Simulation summary

Crystal; Space group; Case; Theory; Remark; Result
MgCd₂ZnS₄; P3m1, no. 156; neutral zinc vacancy, 32-atom host supercell, chemical potentials taken from the elemental phases; PBE; doubtful: it includes the strain energy of another functional's geometry; E_f 4.02 eV
manganese monophosphide; Pnma, no. 62; (100) surface, thickness t = 10.3 Å; PBEsol; -; "average nearest-neighbour interatomic distance 2.260 Å; z_max − z_min of the slab's atomic positions 9.570 Å; shortest nearest-neighbor distance 2.248 Å"
Al₄P₃As; Cm, no. 8; (010) surface, thickness t = 3.9 Å; HSE06; -; ionization potential 6.42 eV
MoSeTe; P6̄m2, no. 187; -; HSEsol; -; "calculated largest spacing between adjacent energy levels near the Fermi level 0.788 eV; calculated energy gap between occupied and unoccupied states 0.788 eV"
PdTeSe; P3m1, no. 156; neutral tellurium vacancy, cell size N_atoms = 27; PBEsol; -; near-Fermi-level density of states (DOS, window half-width ≈ 0.4 eV) 0.489 states/eV per atom
Sc₆AlInN₈; P2/m, no. 10; -; PET-OMat-S (machine-learned potential); -; average volume per atom 11.3 A^3/atom
MgZn₅O₆; P3m1, no. 156; -; AM05; doubtful: it includes the strain energy of another functional's geometry; heat of formation -1.66 eV per atom
HfZrGeSiO₈; I4̄, no. 82; -; r2SCAN+D3(BJ); doubtful: the k-points may have missed a band edge, or a crossing of bands; CBM effective mass 3.04 m₀
Ag₃Au; P3̄m1, no. 164; -; PET-OMat-S (machine-learned potential); -; average volume per atom 17.8 A^3/atom
In₂NAs; P3m1, no. 156; -; PET-OMAD-S (machine-learned potential); -; average volume per atom 21.4 A^3/atom
In₄GaSb₃P₂; Imm2, no. 44; -; PET-OMAD-S (machine-learned potential); -; heat of formation -0.12 eV per atom
AgIn; C2/m; (100) surface, 7.3 Å film; PBE; -; work function 4.14 eV